Simulation summary

PET-OMat-S (machine-learned potential) run on La4AlIn3Se8 in Cm, #8 finished: formation energy = -1.37 eV/atom
DFT-LDA run on Sn2Te2Se in R-3m, #166 finished: formation energy = -0.25 eV/atom
MACE-MPA-0 (machine-learned potential) run on Sc3Cu4Si2 in P-62m, #189 finished: formation energy = -0.53 eV/atom
r2SCAN meta-GGA run on CaPdCuGa2 in I-4m2 finished: formation energy = -0.53 eV/atom
DFT-LDA run on Hf2Ir in I4/mmm, #139 (remark: doubtful: it includes the strain energy of another functional's geometry) finished: formation energy = -0.63 eV/atom
SevenNet-l3i5+D3(BJ) (machine-learned potential) run on BiB2O4F in P32, #145 finished: formation energy = -2.27 eV/atom
r2SCAN meta-GGA run on PrAgSb2 in P4/nmm, #129 (remark: doubtful: it includes the strain energy of another functional's geometry) finished: formation energy = -0.83 eV/atom
DFT (PBEsol) run on ScGe3 in Cmcm, #63 finished: formation energy = -0.48 eV/atom
PET-OMat-S (machine-learned potential) run on V6CrOs3Ru2 in Immm, #71 finished: formation energy = -0.28 eV/atom
r2SCAN meta-GGA run on Pd2Te3 in R-3m finished: formation energy = -0.33 eV/atom
r²SCAN+D3(BJ) run on Ga4TeS3 in Cm, #8, two-dimensional crystal, 1-layer-thick film finished: formation energy = -0.64 eV/atom
DFT (PBEsol) run on RbNaZnS2 in C2/c finished: formation energy = -1.02 eV/atom
DFT (PBEsol) run on PtAu3 in P4/mmm, #123 finished: formation energy = 0.03 eV/atom
SevenNet-0 (machine-learned potential) run on Hf3Ru2Ni in P4/mmm, #123 finished: formation energy = -0.66 eV/atom
AM05 run on Ti3Rh6FeCo2 in C2/m (remark: not the ground state; doubtful: it includes the strain energy of another functional's geometry) finished: formation energy = -0.49 eV/atom
HSE06 hybrid DFT run on Zr2AuB2 in Cmmm, #65 (remark: doubtful: it includes the strain energy of another functional's geometry) finished: formation energy = -0.83 eV/atom
HSE06 hybrid DFT run on La4Co3NiO10 in P-1 finished: formation energy = -2.54 eV/atom
r2SCAN meta-GGA run on Ni5GaSe2 in I4/mmm, sheet, 1 layer (remark: doubtful: it includes the strain energy of another functional's geometry) finished: formation energy = -0.35 eV/atom
vdW-DF-C09 run on Sr4Pd8BiSb3 in Fmm2, #42 (remark: doubtful: it includes the strain energy of another functional's geometry) finished: formation energy = -0.71 eV/atom
MACE-MPA-0 (machine-learned potential) run on Sc8Te11Se in C2, #5 finished: formation energy = -1.29 eV/atom
DFT-LDA run on TiSn4S5Se5 in Cm, #8 finished: formation energy = -0.56 eV/atom
MACE-MPA-0 (machine-learned potential) run on Rb6Li2Ag4BiSb3 in Cm, #8 (remark: doubtful: it relaxed to a cell whose proportions differ from the given one's by over 8%) finished: formation energy = -0.32 eV/atom
r2SCAN meta-GGA run on Cd4MgHgZn2Te8 in Imm2 finished: formation energy = -0.57 eV/atom
DFT (PBEsol) run on SrCaGeS4 in Fdd2, #43 finished: formation energy = -1.41 eV/atom
PET-OMat-S (machine-learned potential) run on AgP2VS6, sheet (remark: not the ground state) finished: formation energy = -0.40 eV/atom
DFT-LDA run on NbNi2Si2 in I4/mmm, #139 (remark: doubtful: it includes the strain energy of another functional's geometry) finished: formation energy = -0.66 eV/atom
r2SCAN meta-GGA run on Ag2In3Bi in Fmm2, #42 finished: formation energy = 0.02 eV/atom
r2SCAN meta-GGA run on Ag2ZnAsSe3S in P1, #1 finished: formation energy = -0.23 eV/atom
DFT (PBEsol) run on RbCdSbBr5Cl in P1, #1 finished: formation energy = -1.12 eV/atom
PET-OMat-S (machine-learned potential) run on Al2Mo5 in R-3m, #166 finished: formation energy = -0.08 eV/atom
WC run on aluminium oxide in Pbcn, #60 (remark: doubtful: it includes the strain energy of another functional's geometry) finished: formation energy = -3.10 eV/atom; vs measured: Al2O3 (phase not stated): formation enthalpy = -1669.8 kJ/mol (298 K)
PET-OMat-S (machine-learned potential) run on Hg4N2ICl in P63/mmc, #194 finished: formation energy = 0.15 eV/atom